Calculated properties

Calculations on Cu2CdSnS2Se2 in #42 with PET-MAD-S 1.6 (machine-learned potential) yield an energy of formation of -0.50 eV per atom.

With DFT-PBEsol, we obtain for Ga3AlAs3P in #160 an energy of formation of -0.36 eV per atom.

Calculations on BaMg2SeS2 in #71 with DFT (LDA) yield an energy of formation of -1.70 eV per atom.

With DFT (LDA), we obtain for ordered GaP0.4As0.6 in #5 (remark: doubtful: it includes the strain energy of another functional's geometry) an energy of formation of -0.34 eV per atom.

Calculations on CrFeB2 in #38 with optB88-vdW (remark: doubtful: it includes the strain energy of another functional's geometry) yield an energy of formation of -0.41 eV per atom.

Calculations on Ta2Ti3VC3 in #156 with DFT-HSE06 yield an energy of formation of -0.71 eV per atom.

With DFT-HSE06, we obtain for SrZnC2O6 in #148 an energy of formation of -1.95 eV per atom.

Calculations on Hf2Nb2CN2 in #44 with SG4 yield an energy of formation of -1.19 eV per atom.

Calculations on Ag2CuSnS4 in #42 with BEEF-vdW yield an energy of formation of -0.26 eV per atom.

Calculations on V4GeSiN2 in #187 with DFT-PBEsol yield an energy of formation of -0.89 eV per atom.

Calculations on Ca2YAgSe4 in #10 with rev-vdW-DF2 yield an energy of formation of -1.63 eV per atom.

Calculations on Sn5PbSi4Ge2 in #1 with DFT-HSE06 yield an energy of formation of 0.14 eV per atom.

Calculations on LaCu2P2 in #139 with DFT (LDA) yield an energy of formation of -0.81 eV per atom.

With DFT-HSE06, we obtain for HgInBiSe in R3m (remark: doubtful: it includes the strain energy of another functional's geometry) an energy of formation of -0.19 eV per atom.

Calculations on AgCu2Sn in #119 with DFT-PBEsol yield an energy of formation of 0.06 eV per atom.

With DFT-r2SCAN, we obtain for ScAl3Ga2N6 in #156 an energy of formation of -1.30 eV per atom.

Calculations on GePb5C2 in #156 with DFT-PBEsol yield an energy of formation of 0.81 eV per atom.

With mBEEF, we obtain for ScBiO4 in C2/c (remark: doubtful: it includes the strain energy of another functional's geometry) an energy of formation of -2.10 eV per atom.

With r²SCAN+D3(BJ)-ATM, we obtain for HfSnO4 in #141 an energy of formation of -2.59 eV per atom.

With DFT-PBEsol, we obtain for Zr2NiPb in #11 an energy of formation of -0.29 eV per atom.

With SevenNet-0 (machine-learned potential), we obtain for Ag3AsS4 in #121 an energy of formation of -0.08 eV per atom.

With DFT (LDA), we obtain for Ba5Bi2O2 in #123 an energy of formation of -1.86 eV per atom.

With DFT-r2SCAN, we obtain for GaAlSTeSe in #1 an energy of formation of -0.77 eV per atom.

Calculations on RuAl2 in #123 with SevenNet-l3i5 (machine-learned potential) yield an energy of formation of -0.59 eV per atom.